Simulation summary

revPBE predicts that ordered Al0.5Ga0.5P (No. 115) (remark: doubtful: it includes the strain energy of another functional's geometry) has an energy of mixing from AlP and GaP in the F-43m structure of 2.869 meV/atom.
LDA predicts that AlGa3P4 (P-43m) (remark: doubtful: it includes the strain energy of another functional's geometry) has an energy of mixing from AlP and GaP in the F-43m structure of 3.056 meV/atom.
PET-OMAD-S+D3(BJ) (machine-learned potential) predicts that ordered Al0.75Ga0.25P (No. 215) has an energy of mixing from AlP and GaP in the F-43m structure of 3.087 meV/atom.